Within DFT (r2SCAN), the TbKGeS4 (001) surface [P21, No. 4] (remark: 4f levels left out) is found to have an ionization energy of 4.44 eV.